Calculations on CaOF (C2/m, No. 12) (+3.6% biaxial strain in the (001) plane) with r²SCAN (remark: doubtful: two programs disagree under PBEsol) yield an orientationally averaged effective hole mass (harmonic average) of 7.386 m₀ and an E(ε) − E(0) of 14.46 meV/atom.

Calculations on BeZn2SeTe2 (P3m1) with GGA-PBEsol yield an elastic stiffness constant C$_{13}$ of 32.14 GPa, an elastic stiffness constant C$_{33}$ of 115.8 GPa, an elastic stiffness constant C$_{44}$ of 25.48 GPa, a ν$_{VRH}$ of 0.282, a polycrystalline longitudinal sound velocity of 4.218 km/s and an aggregate shear-wave velocity V$_S$ of 2.326 km/s.